Relaxed structures from a DFT study of an O vacancy near the interface of HfO2 on GaAs(110)

They can include metastable forms and reference structures, such as a clean host or a free molecule. Learned potentials proposed many of the starting structures, and made any amorphous part.

A periodic cell (As48Ga48H4Hf39O77, charge +1, net moment 1 μB), relaxed in HSE06:
216
Lattice="11.3358 0 0 0 12.0234 0 -0.0142 0.5917 27.5038" pbc="T T T"
Ga 8.22 2.287 0.095
As 1.231 0.124 0.302
As 6.911 4.383 0.3
Ga 2.815 2.062 0.433
As 1.308 4.055 0.436
Ga 8.684 10.393 0.469
Ga 8.511 6.182 0.638
Ga 2.636 10.171 0.578
As 1.258 8.103 0.711
As 7.332 8.329 0.665
Ga 2.6 6.054 0.795
Ga 5.836 0.188 2.192
As 9.807 2.176 2.197
Ga 0.004 0.227 2.404
As 4.286 2.115 2.416
Ga 5.647 4.169 2.413
As 4.302 10.239 2.368
Ga 11.304 4.081 2.473
As 4.306 6.205 2.495
Ga 5.691 8.235 2.514
As 9.949 6.133 2.578
As 9.942 10.25 2.556
Ga 11.235 8.202 2.701
Ga 8.505 2.14 4.301
As 1.425 0.19 4.427
As 7.066 0.154 4.352
Ga 2.91 2.139 4.446
As 1.457 4.131 4.433
As 7.066 4.128 4.428
Ga 2.864 10.221 4.395
Ga 8.463 6.132 4.516
Ga 2.847 6.165 4.479
As 1.464 8.191 4.546
As 7.095 8.175 4.516
Ga 8.483 10.205 4.511
As 9.925 2.144 6.337
Ga 5.678 0.141 6.375
Ga 0.017 0.151 6.449
Ga 0.025 4.136 6.429
Ga 5.67 4.132 6.45
As 4.248 10.172 6.428
As 4.26 2.132 6.486
As 4.268 6.144 6.483
As 9.932 6.141 6.482
Ga 0.005 8.157 6.511
Ga 5.662 8.166 6.496
As 9.937 10.165 6.499
Ga 8.51 2.132 8.34
As 1.439 4.131 8.448
Ga 2.829 10.154 8.433
As 7.109 12.136 8.372
Ga 2.842 2.115 8.488
As 7.09 4.125 8.455
Ga 2.854 6.134 8.483
Ga 8.502 6.13 8.473
As 1.438 8.129 8.492
As 7.092 8.145 8.503
Ga 8.529 10.137 8.509
As 1.403 12.15 8.495
As 9.939 2.137 10.344
Ga 5.672 12.104 10.344
Ga 0.036 4.125 10.444
As 4.214 10.133 10.449
As 4.262 2.095 10.495
Ga 5.655 4.117 10.454
As 4.274 6.127 10.496
As 9.913 6.106 10.488
Ga 0.025 8.076 10.486
Ga 5.675 8.155 10.506
As 9.974 10.09 10.539
Ga 11.329 12.147 10.525
Ga 8.393 2.176 12.207
As 7.249 12.057 12.241
Ga 8.434 6.145 12.439
Ga 2.736 10.132 12.428
As 1.484 4.075 12.451
As 7.015 4.144 12.503
As 1.482 8.028 12.472
Ga 2.933 2.066 12.575
Ga 2.954 6.053 12.565
As 7.01 8.124 12.579
Ga 8.583 10.008 12.558
As 1.393 12.17 12.574
Ga 5.637 11.998 13.961
As 9.871 2.106 14.161
Ga 11.224 4.192 14.264
As 4.065 10.15 14.395
As 9.812 6.152 14.509
Ga 0.106 8.038 14.466
As 4.311 1.963 14.58
Ga 5.67 4.04 14.597
Ga 5.499 8.16 14.575
Ga 11.262 12.161 14.579
As 4.154 6.042 14.72
As 10.037 10.043 14.716
H 8.896 2.121 15.317
O 6.378 11.586 15.647
H 6.387 8.33 15.848
O 7.039 4.018 16.005
O 0.66 4.111 16.012
O 0.311 0.859 16.367
Hf 4.27 11.837 16.602
Hf 1.711 5.878 16.729
Hf 8.338 5.515 16.763
Hf 10.949 2.71 17.15
O 8.55 7.918 17.187
O 9.209 3.78 17.268
O 6.507 6.204 17.442
Hf 9.983 9.191 17.359
O 3.077 1.125 17.505
O 5.721 1.173 17.492
O 2.629 10.691 17.468
Hf 7.062 11.592 17.472
O 2.96 4.727 17.62
O 3.099 7.324 17.608
O 8.337 1.199 17.723
Hf 6.968 2.751 17.672
O 5.234 10.468 17.798
O 8.851 10.671 17.817
O 5.146 3.759 17.928
O 0.344 5.884 18.025
Hf 4.649 5.874 18.065
Hf 1.268 12.225 18.081
O 1.277 2.623 18.221
Hf 3.377 2.878 18.476
Hf 3.597 9.219 18.485
O 8.747 5.964 18.714
O 11.283 10.638 18.655
O 10.834 1.254 18.887
Hf 7.334 7.517 18.915
O 10.597 8.102 19.017
O 5.181 7.686 19.177
Hf 9.345 12.025 19.428
O 7.234 11.813 19.571
O 7.203 3.272 19.672
Hf 10.576 6.052 19.678
O 10.584 3.829 19.788
O 2.054 9.143 19.841
O 7.5 9.249 19.766
O 1.94 0.759 19.967
O 4.903 5.228 20.016
O 4.428 2.109 20.123
O 2.367 3.78 20.085
O 4.172 10.292 20.208
Hf 0.73 2.555 20.387
Hf 0.068 9.34 20.368
Hf 6.245 10.489 20.675
O 7.182 6.838 20.828
O 9.023 1.436 20.875
Hf 8.848 3.567 20.897
Hf 5.588 3.481 21.021
O 10.009 10.799 21.011
O 0.663 6.403 21.088
O 9.356 5.492 21.234
Hf 3.444 0.631 21.305
Hf 5.22 6.802 21.308
O 3.253 7.119 21.412
Hf 2.29 5.196 21.588
O 10.062 8.191 21.627
Hf 3.083 9.197 21.738
O 5.348 12.087 21.673
O 5.258 8.825 21.9
O 0.21 1.365 22.026
O 0.941 3.758 22.13
O 7.238 4.37 22.12
O 1.095 9.004 22.204
O 4.159 4.342 22.284
O 7.472 10.857 22.361
O 2.91 1.929 22.635
Hf 8.129 6.341 22.624
O 3.006 11.091 22.579
O 5.938 2.336 22.733
Hf 9.177 9.672 22.715
Hf 9.715 0.965 22.778
O 9.35 3.069 22.81
Hf 0.195 7.316 23.047
O 5.876 6.536 23.208
O 7.732 8.327 23.322
O 1.811 5.982 23.397
Hf 6.254 12.298 23.424
O 9.972 6.145 23.619
Hf 0.974 2.462 23.734
O 10.044 11.215 23.743
Hf 5.785 8.69 23.927
O 3.51 8.87 23.945
O 7.949 1.171 23.965
Hf 4.242 3.078 24.007
Hf 7.635 3.206 23.996
O 10.229 8.672 24.155
O 5.517 10.637 24.332
O 4.592 0.986 24.511
O 10.72 1.496 24.548
O 7.82 5.36 24.491
Hf 3.407 11.415 24.573
O 1.715 12.486 24.677
O 2.425 3.271 24.849
O 4.024 5.064 24.845
O 0.188 4.291 24.874
O 5.96 3.567 25.012
Hf 5.835 5.706 25.234
O 0.848 7.34 25.154
Hf 2.03 5.296 25.288
O 0.933 9.927 25.328
Hf 9.822 5.144 25.368
Hf 11.287 11.723 25.373
O 5.696 7.651 25.57
Hf 2.515 8.581 25.667
O 8.835 3.411 25.775
Hf 10.7 8.626 26.058
O 3.391 10.346 26.316
O 3.077 6.817 26.42
O 9.725 6.829 26.566
O 9.981 10.487 26.571
H 3.877 2.626 26.792
H 6.413 8.847 26.979
As 7.031 0.724 27.494

A periodic cell (As48Ga48H4Hf39O77, charge +1, net moment 1 μB), relaxed in HSE06:
216
Lattice="11.3358 0 0 0 12.0234 0 -0.0142 0.5917 27.5038" pbc="T T T"
Ga 8.215 2.279 0.114
As 1.253 0.112 0.305
As 6.904 4.38 0.291
Ga 2.835 2.056 0.428
As 1.323 4.045 0.422
Ga 8.697 10.383 0.478
Ga 8.509 6.173 0.631
Ga 2.66 10.159 0.576
As 1.286 8.085 0.709
As 7.341 8.325 0.657
Ga 2.624 6.033 0.794
Ga 5.849 0.186 2.192
As 9.816 2.177 2.191
Ga 0.017 0.23 2.404
As 4.3 2.116 2.411
Ga 5.658 4.173 2.414
As 4.314 10.241 2.371
Ga 11.311 4.086 2.454
As 4.321 6.208 2.496
Ga 5.703 8.239 2.507
As 9.955 6.137 2.564
As 9.96 10.252 2.554
Ga 11.25 8.201 2.696
As 7.08 0.163 4.346
Ga 8.517 2.15 4.299
As 1.434 0.204 4.426
Ga 2.92 2.152 4.44
As 1.468 4.144 4.404
As 7.08 4.139 4.421
Ga 2.87 10.233 4.397
Ga 8.473 6.146 4.508
Ga 2.857 6.178 4.477
As 1.473 8.201 4.543
As 7.108 8.189 4.503
Ga 8.498 10.216 4.507
As 9.933 2.165 6.332
Ga 5.689 0.16 6.366
Ga 0.032 4.158 6.392
Ga 5.683 4.153 6.444
As 4.255 10.194 6.426
Ga 0.027 0.175 6.453
As 4.274 2.152 6.475
As 4.282 6.167 6.475
As 9.941 6.163 6.47
Ga 0.016 8.178 6.513
Ga 5.672 8.191 6.482
As 9.95 10.187 6.491
Ga 8.517 2.16 8.339
As 1.459 4.162 8.386
As 7.097 4.156 8.45
Ga 2.838 10.189 8.438
As 7.119 12.163 8.36
Ga 2.853 2.144 8.476
Ga 2.868 6.166 8.477
Ga 8.509 6.164 8.464
As 1.452 8.161 8.493
As 7.101 8.181 8.483
Ga 8.542 10.168 8.5
As 1.411 12.183 8.5
As 9.957 2.177 10.331
Ga 5.682 12.151 10.333
Ga 0.053 4.165 10.362
Ga 5.654 4.154 10.447
As 4.263 2.128 10.489
As 9.929 6.144 10.468
As 4.279 6.174 10.494
Ga 0.042 8.116 10.492
Ga 5.67 8.2 10.474
As 9.992 10.131 10.523
As 4.215 10.182 10.459
Ga 0.01 12.188 10.543
Ga 8.454 2.234 12.231
As 7.279 12.126 12.213
As 1.511 4.128 12.322
Ga 8.435 6.19 12.413
As 7.032 4.181 12.479
As 1.478 8.087 12.502
As 7.018 8.171 12.523
Ga 8.571 10.057 12.513
Ga 2.741 10.191 12.458
Ga 2.917 2.105 12.568
Ga 2.957 6.102 12.572
As 1.368 12.21 12.632
Ga 5.679 12.063 13.938
As 9.955 2.239 14.174
Ga -0.005 4.316 14.174
As 4.127 10.208 14.396
Ga 5.656 4.117 14.547
As 9.795 6.191 14.477
Ga 0.023 8.118 14.452
Ga 5.563 8.204 14.541
As 4.331 2.013 14.564
Ga 11.172 12.209 14.641
As 4.195 6.128 14.717
As 9.934 10.103 14.708
H 8.954 2.323 15.306
O 1.141 4.549 15.568
O 6.475 11.646 15.609
H 6.491 8.384 15.784
O 6.993 4.123 15.98
O 0.072 0.743 16.521
Hf 4.316 11.899 16.587
Hf 8.311 5.599 16.727
Hf 1.723 5.964 16.68
O 8.563 7.991 17.215
O 9.067 3.818 17.286
Hf 10.052 9.235 17.348
O 5.829 1.215 17.442
O 6.513 6.286 17.448
Hf 7.132 11.632 17.425
O 3.063 1.16 17.473
O 2.71 10.729 17.457
Hf 10.406 2.338 17.649
Hf 6.929 2.869 17.649
O 3.224 7.431 17.608
O 2.935 4.834 17.714
O 8.513 1.326 17.777
O 5.329 10.522 17.768
O 5.105 3.771 17.919
O 0.268 5.748 17.939
O 8.919 10.734 17.865
Hf 4.656 5.933 18.068
Hf 1.273 12.179 18.073
O 1.082 2.465 18.224
Hf 3.247 2.941 18.428
Hf 3.664 9.26 18.468
O 0.091 10.422 18.586
O 8.728 5.987 18.695
Hf 7.385 7.58 18.929
O 10.581 8.009 19
O 10.796 0.956 19.147
O 5.245 7.748 19.228
O 7.163 11.844 19.528
Hf 10.57 5.995 19.578
O 7.176 3.259 19.678
O 10.435 3.521 19.655
Hf 9.216 11.846 19.666
O 2.131 9.076 19.842
O 7.608 9.31 19.833
O 1.933 0.696 19.985
O 2.268 3.751 20.05
O 4.916 5.246 20.012
O 4.36 2.131 20.068
O 4.182 10.346 20.21
Hf 0.136 9.198 20.33
Hf 0.717 2.437 20.434
Hf 6.232 10.482 20.681
O 7.23 6.85 20.828
Hf 8.796 3.485 20.945
O 8.903 1.329 21.016
Hf 5.543 3.464 20.987
O 0.667 6.396 21.001
O 10.093 10.644 21.028
O 9.403 5.374 21.187
Hf 3.466 0.603 21.277
Hf 5.249 6.809 21.295
O 3.28 7.087 21.444
Hf 2.26 5.178 21.554
O 10.051 8.094 21.656
Hf 3.102 9.175 21.738
O 5.384 12.103 21.653
O 5.277 8.838 21.891
O 0.149 1.322 22.086
O 0.892 3.72 22.105
O 7.222 4.374 22.118
O 4.112 4.298 22.246
O 1.119 8.946 22.195
O 7.526 10.882 22.336
O 2.878 1.898 22.599
Hf 8.173 6.308 22.586
O 3.027 11.07 22.572
O 5.933 2.34 22.717
Hf 9.202 9.618 22.728
Hf 9.669 0.953 22.91
O 9.325 3.057 22.869
Hf 0.193 7.277 23.041
O 5.878 6.536 23.198
O 7.743 8.307 23.323
O 1.768 5.92 23.362
Hf 6.256 12.298 23.423
O 9.983 6.089 23.605
Hf 0.952 2.448 23.748
O 10.034 11.181 23.786
Hf 5.798 8.673 23.927
O 3.528 8.851 23.943
Hf 4.223 3.067 23.974
Hf 7.599 3.222 24.022
O 7.91 1.179 24.054
O 10.259 8.63 24.161
O 5.536 10.627 24.309
O 4.584 0.975 24.484
O 7.809 5.358 24.483
O 10.722 1.479 24.625
Hf 3.409 11.397 24.562
O 1.72 12.463 24.673
O 2.423 3.251 24.837
O 4.006 5.069 24.784
O 0.182 4.258 24.881
O 5.919 3.564 25.018
O 0.881 7.305 25.146
Hf 5.813 5.705 25.219
Hf 2.027 5.285 25.278
O 0.957 9.898 25.328
Hf 9.816 5.118 25.369
Hf 11.312 11.691 25.408
O 5.689 7.646 25.57
Hf 2.543 8.558 25.673
O 8.814 3.408 25.786
Hf 10.729 8.595 26.071
O 3.414 10.331 26.309
O 3.102 6.787 26.414
O 9.739 6.808 26.559
O 10.009 10.447 26.589
H 3.887 2.626 26.779
H 6.425 8.87 26.968
As 7.039 0.712 27.495

A periodic cell (As48Ga48H4Hf39O77), relaxed in HSE06:
216
Lattice="11.3358 0 0 0 12.0234 0 -0.0142 0.5917 27.5038" pbc="T T T"
As 7.049 0.133 0.014
Ga 8.184 2.316 0.082
As 6.872 4.415 0.262
As 1.281 0.128 0.362
As 1.344 4.058 0.43
Ga 2.847 2.07 0.455
Ga 8.708 10.398 0.476
Ga 8.515 6.181 0.627
Ga 2.696 10.177 0.594
As 1.323 8.097 0.737
As 7.345 8.334 0.668
Ga 2.651 6.041 0.789
Ga 5.861 0.193 2.222
As 9.81 2.183 2.189
Ga 0.01 0.23 2.432
As 4.308 2.122 2.439
Ga 5.666 4.181 2.412
As 4.33 10.242 2.406
Ga 11.324 4.081 2.462
As 4.321 6.209 2.522
Ga 5.713 8.235 2.528
As 9.958 6.132 2.572
As 9.956 10.245 2.571
Ga 11.259 8.198 2.706
Ga 8.52 2.143 4.303
As 7.081 0.154 4.38
As 1.455 4.131 4.447
As 7.077 4.129 4.432
Ga 2.866 10.217 4.42
As 1.428 0.191 4.456
Ga 2.916 2.143 4.463
Ga 8.48 6.129 4.523
Ga 2.848 6.164 4.497
As 7.107 8.17 4.532
Ga 8.495 10.2 4.527
As 1.46 8.188 4.574
As 9.924 2.139 6.347
Ga 5.677 12.158 6.395
Ga 0.016 0.146 6.479
As 4.258 2.129 6.506
Ga 0.025 4.13 6.455
Ga 5.672 4.129 6.456
As 4.262 6.138 6.504
As 9.929 6.133 6.501
Ga 0.002 8.15 6.546
Ga 5.661 8.159 6.508
As 4.244 10.165 6.455
As 9.933 10.16 6.522
Ga 8.5 2.123 8.345
As 7.09 12.128 8.398
Ga 2.835 2.105 8.512
As 1.429 4.119 8.483
As 7.076 4.118 8.47
Ga 2.841 6.125 8.509
Ga 8.499 6.12 8.498
As 1.419 8.114 8.534
As 7.079 8.134 8.516
Ga 2.811 10.136 8.462
Ga 8.517 10.13 8.533
As 1.395 12.14 8.525
As 9.93 2.123 10.34
Ga 5.625 12.071 10.362
As 4.232 2.079 10.529
Ga 0.029 4.115 10.496
Ga 5.621 4.105 10.465
As 4.237 6.113 10.532
As 9.909 6.096 10.509
Ga 5.645 8.141 10.512
As 4.167 10.108 10.492
As 9.967 10.079 10.549
Ga 0.027 8.069 10.557
Ga 11.325 12.134 10.568
Ga 8.328 2.115 12.153
As 7.22 11.991 12.226
As 7.005 4.125 12.482
Ga 8.434 6.121 12.468
As 7.005 8.104 12.548
Ga 2.693 10.106 12.502
Ga 2.897 2.057 12.622
As 1.432 4.069 12.554
Ga 2.869 6.095 12.589
As 1.392 8.04 12.594
Ga 8.611 9.965 12.589
As 1.358 12.163 12.645
Ga 5.633 11.977 13.969
As 9.757 1.982 14.095
Ga 10.992 4.049 14.264
Ga 5.604 4.096 14.525
As 9.79 6.155 14.516
Ga 5.524 8.171 14.544
As 4.071 10.155 14.453
As 4.33 1.96 14.603
As 4.123 6.085 14.737
As 10.059 9.948 14.691
Ga 11.199 12.102 14.669
Ga 0.329 7.907 14.848
H 8.765 2.135 15.218
O 6.384 11.496 15.668
H 6.483 8.273 15.769
O 6.867 4.269 16.038
O 0.345 3.829 16.069
O 0.173 0.743 16.467
Hf 1.389 5.475 16.488
Hf 8.247 5.709 16.746
Hf 4.399 11.852 16.68
O 8.576 8.086 17.197
O 9.032 3.93 17.266
Hf 10.139 9.266 17.332
Hf 7.353 11.836 17.332
O 5.897 1.284 17.368
O 8.551 1.467 17.444
O 2.921 4.62 17.369
O 3.116 1.103 17.535
Hf 10.553 2.512 17.489
O 2.752 10.692 17.452
Hf 7.003 2.935 17.623
O 6.471 6.459 17.566
O 3.404 7.363 17.818
O 9.054 10.824 17.842
Hf 4.615 5.793 17.855
O 0.4 5.719 18.045
O 5.115 3.734 18.073
O 5.412 10.663 18.06
Hf 1.269 12.171 18.088
O 1.141 2.435 18.261
Hf 3.245 2.884 18.451
Hf 3.58 9.217 18.538
O 0.18 10.38 18.593
O 8.745 6.08 18.682
Hf 7.478 7.764 18.943
O 10.762 0.969 19.03
O 10.555 7.995 18.986
O 5.428 8.351 19.397
O 7.27 11.954 19.402
O 7.248 3.292 19.64
O 10.478 3.59 19.624
Hf 10.557 5.994 19.609
Hf 9.284 11.798 19.75
O 4.914 5.49 19.902
O 2.12 8.941 19.888
O 7.794 9.495 19.907
O 1.945 0.734 20.014
O 2.28 3.837 19.996
O 4.391 2.146 20.095
Hf 6.032 10.486 20.144
O 3.893 10.531 20.223
Hf 0.16 9.112 20.345
Hf 0.729 2.455 20.448
O 7.286 6.949 20.784
Hf 8.834 3.493 20.941
Hf 5.559 3.6 20.858
O 8.998 1.382 20.979
O 0.677 6.504 20.985
O 10.261 10.63 21.049
Hf 3.538 0.583 21.239
O 9.43 5.4 21.195
Hf 5.284 7.045 21.196
Hf 2.287 5.26 21.51
O 3.324 7.169 21.514
O 5.511 11.964 21.495
O 10.041 8.09 21.689
Hf 3.08 9.265 21.809
O 5.262 9.04 21.866
O 0.108 1.382 22.099
O 0.932 3.771 22.075
O 4.116 4.338 22.137
O 7.233 4.448 22.06
O 1.112 8.995 22.254
O 5.953 2.371 22.55
Hf 8.194 6.409 22.547
O 8.021 11.333 22.491
O 2.875 1.909 22.555
O 3.08 11.149 22.651
Hf 9.303 9.717 22.753
O 9.324 3.08 22.864
Hf 9.592 0.925 22.957
O 5.914 6.663 23.103
Hf 0.202 7.308 23.067
O 1.756 5.946 23.332
O 7.758 8.47 23.262
Hf 6.357 12.36 23.27
O 9.986 6.124 23.599
Hf 0.947 2.475 23.722
Hf 4.215 3.109 23.843
O 10.268 11.204 23.808
Hf 5.827 8.777 23.874
Hf 7.594 3.316 23.975
O 3.564 8.919 23.959
O 7.882 1.318 24.139
O 10.272 8.651 24.201
O 5.643 10.732 24.245
O 4.671 1.068 24.4
O 7.799 5.45 24.447
Hf 3.515 11.507 24.596
O 10.739 1.512 24.653
O 3.996 5.162 24.659
O 1.791 12.521 24.727
O 2.453 3.3 24.783
O 5.886 3.645 24.914
O 0.193 4.305 24.886
Hf 5.793 5.789 25.126
Hf 2.047 5.325 25.247
O 0.924 7.335 25.155
Hf 9.823 5.168 25.36
O 0.998 9.914 25.393
Hf 0.053 11.751 25.435
O 5.71 7.723 25.515
Hf 2.592 8.61 25.686
O 8.79 3.492 25.778
Hf 10.768 8.642 26.097
O 3.474 10.384 26.329
O 3.141 6.812 26.418
O 9.762 6.837 26.575
O 10.033 10.486 26.611
H 3.88 2.622 26.795
H 6.424 8.85 26.982

A periodic cell (As48Ga48H4Hf39O77), relaxed in HSE06:
216
Lattice="11.3358 0 0 0 12.0234 0 -0.0142 0.5917 27.5038" pbc="T T T"
Ga 8.217 2.289 0.088
As 1.225 0.122 0.299
As 6.902 4.383 0.293
Ga 2.81 2.06 0.435
As 1.303 4.054 0.435
Ga 8.683 10.389 0.465
Ga 8.507 6.178 0.633
Ga 2.631 10.168 0.572
As 1.25 8.101 0.708
As 7.327 8.325 0.662
Ga 2.595 6.054 0.789
Ga 5.831 0.186 2.197
As 9.8 2.175 2.197
Ga -0.001 0.226 2.403
As 4.279 2.115 2.419
Ga 5.643 4.17 2.412
As 4.294 10.238 2.369
Ga 11.301 4.079 2.475
As 4.297 6.204 2.496
Ga 5.685 8.234 2.514
As 9.943 6.132 2.577
As 9.937 10.247 2.555
Ga 11.234 8.199 2.706
Ga 8.499 2.141 4.305
As 1.417 0.19 4.428
As 7.059 0.153 4.357
As 1.448 4.131 4.439
As 7.058 4.129 4.428
Ga 2.857 10.219 4.402
Ga 2.904 2.139 4.453
Ga 8.459 6.132 4.52
Ga 2.841 6.165 4.487
As 7.087 8.174 4.516
Ga 8.478 10.204 4.513
As 1.454 8.19 4.558
As 9.914 2.145 6.343
Ga 5.671 0.14 6.385
Ga 0.017 4.137 6.442
As 4.238 10.171 6.435
Ga 0.007 0.15 6.455
As 4.252 2.133 6.491
Ga 5.664 4.133 6.457
As 4.258 6.145 6.491
As 9.922 6.141 6.49
Ga 0 8.157 6.536
Ga 5.656 8.166 6.502
As 9.926 10.164 6.503
Ga 8.499 2.133 8.354
Ga 2.817 10.149 8.447
As 7.097 12.136 8.382
Ga 2.83 2.114 8.497
As 1.43 4.133 8.458
As 7.077 4.128 8.463
Ga 2.845 6.139 8.5
Ga 8.498 6.131 8.492
As 1.421 8.127 8.525
As 7.081 8.146 8.507
Ga 8.523 10.136 8.523
As 1.393 12.149 8.496
As 9.938 2.14 10.348
Ga 5.657 12.102 10.362
As 4.242 2.095 10.503
Ga 0.029 4.136 10.463
Ga 5.632 4.118 10.464
As 4.254 6.133 10.514
As 9.9 6.11 10.504
Ga 5.659 8.161 10.514
As 4.191 10.133 10.465
As 9.967 10.088 10.541
Ga 11.322 12.143 10.534
Ga 0.029 8.075 10.554
Ga 8.388 2.174 12.21
As 7.259 12.047 12.236
As 1.465 4.094 12.477
As 7.006 4.14 12.49
Ga 8.423 6.14 12.471
Ga 2.701 10.105 12.453
Ga 2.903 2.073 12.586
Ga 2.921 6.099 12.59
As 1.409 8.035 12.582
As 7.009 8.134 12.562
Ga 8.613 10 12.591
As 1.379 12.167 12.583
Ga 5.636 12.001 13.945
As 9.864 2.114 14.172
Ga 11.169 4.252 14.272
As 4.071 10.158 14.396
As 9.774 6.208 14.507
As 4.311 1.964 14.573
Ga 5.665 4.044 14.58
Ga 5.516 8.167 14.561
Ga 11.222 12.139 14.579
As 4.174 6.054 14.729
As 10.054 10.003 14.684
Ga 0.299 7.987 14.822
H 8.852 2.108 15.295
O 6.384 11.592 15.633
H 6.408 8.351 15.831
O 7.037 4.003 15.996
O 0.633 4.158 16.014
O 0.32 0.862 16.358
Hf 4.292 11.85 16.601
Hf 8.337 5.491 16.736
Hf 1.686 5.949 16.747
Hf 10.961 2.725 17.111
O 8.56 7.938 17.186
O 9.2 3.759 17.273
Hf 10.026 9.169 17.31
O 6.519 6.21 17.428
Hf 7.096 11.573 17.445
O 3.096 1.14 17.505
O 5.746 1.16 17.488
O 2.647 10.708 17.47
O 2.981 4.74 17.579
O 3.117 7.335 17.636
O 8.356 1.184 17.711
Hf 6.983 2.739 17.666
O 5.257 10.462 17.793
O 8.882 10.657 17.809
O 5.168 3.757 17.933
Hf 4.656 5.875 18.041
O 0.394 5.831 18.106
Hf 1.279 12.242 18.068
O 1.28 2.627 18.204
Hf 3.374 2.91 18.455
Hf 3.608 9.232 18.473
O 8.764 5.966 18.694
O 11.3 10.653 18.659
O 10.846 1.262 18.885
Hf 7.359 7.52 18.892
O 10.619 8.099 19.006
O 5.202 7.691 19.176
Hf 9.37 12.013 19.399
O 7.251 11.803 19.548
O 7.207 3.263 19.67
Hf 10.57 6.063 19.691
O 10.581 3.826 19.803
O 2.063 9.147 19.837
O 7.516 9.236 19.788
O 1.942 0.762 19.963
O 4.89 5.231 20.012
O 4.422 2.119 20.116
O 2.362 3.793 20.07
O 4.175 10.303 20.198
Hf 0.076 9.343 20.35
Hf 0.731 2.558 20.371
Hf 6.255 10.495 20.651
O 7.196 6.824 20.811
O 9.026 1.425 20.865
Hf 8.85 3.552 20.89
Hf 5.586 3.486 21.008
O 10.016 10.795 21.006
O 0.664 6.402 21.105
O 9.356 5.478 21.239
Hf 3.451 0.632 21.287
Hf 5.231 6.825 21.27
O 3.26 7.121 21.413
Hf 2.299 5.197 21.58
O 10.064 8.182 21.612
Hf 3.083 9.2 21.725
O 5.357 12.09 21.658
O 5.257 8.836 21.89
O 0.211 1.365 22.016
O 0.956 3.754 22.127
O 7.238 4.362 22.118
O 1.095 9.005 22.198
O 4.151 4.32 22.283
O 7.478 10.86 22.35
O 2.911 1.913 22.634
Hf 8.126 6.334 22.612
O 3.014 11.091 22.569
O 5.941 2.332 22.726
Hf 9.179 9.668 22.694
Hf 9.717 0.957 22.761
O 9.351 3.058 22.806
Hf 0.197 7.313 23.035
O 5.873 6.536 23.185
O 7.731 8.326 23.307
O 1.819 5.983 23.396
Hf 6.259 12.294 23.409
O 9.971 6.146 23.615
Hf 0.979 2.453 23.72
O 10.045 11.209 23.733
Hf 5.787 8.686 23.912
O 3.508 8.877 23.944
O 7.951 1.164 23.959
Hf 4.242 3.068 23.998
Hf 7.632 3.199 23.982
O 10.223 8.671 24.144
O 5.525 10.632 24.325
O 4.597 0.978 24.506
O 10.725 1.489 24.539
O 7.818 5.354 24.482
Hf 3.414 11.406 24.561
O 1.717 12.471 24.673
O 2.425 3.262 24.845
O 4.023 5.058 24.839
O 0.188 4.289 24.869
O 5.96 3.562 25.005
Hf 5.834 5.702 25.212
O 0.843 7.336 25.152
Hf 2.029 5.29 25.279
O 0.927 9.919 25.325
Hf 9.821 5.14 25.358
Hf 11.284 11.719 25.362
O 5.7 7.646 25.555
Hf 2.51 8.578 25.66
O 8.833 3.409 25.772
Hf 10.694 8.622 26.045
O 3.386 10.343 26.312
O 3.074 6.815 26.415
O 9.719 6.825 26.56
O 9.975 10.484 26.563
H 3.873 2.624 26.796
H 6.409 8.842 26.974
As 7.028 0.723 27.498
